DFT results

amorphous InGaZnO4 of low density (5.53 g/cm³), O atom (bonded to 1 Ga and 3 Zn; 3.49 Å from the defect) at an O vacancy holding one H (charge -1; as H on metal; the missing O was bonded to 1 In, 1 Ga and 1 Zn; nearest metals Zn at 1.8 Å, In at 2.4 Å, Ga at 2.8 Å, In at 2.9 Å and Zn at 3.0 Å) | r2SCAN (remark: not checked against measurements; a learned potential made the glass; metals trap two of the electrons, and in HSE06 such forms are almost never as stable as charge +1; includes a lasting rearrangement of the glass; without the cell's charged background, about 0.2 eV higher per unit of positive charge; with the core hole its sign may differ) | initial-state O 1s binding-energy shift (relative to its element's mean in the defect-free film) 0.39 eV | initial-state O 1s binding-energy shift (relative to the same atom without the defect) -0.13 eV